BaCaMgMoO₆ (space group F4̄3m) by WC (remark: doubtful: the cell and its end members may not have kept one structure) => energy of mixing from Ba2MgMoO6 and Ca2MgMoO6 in the Fm-3m structure 16.57 meV/atom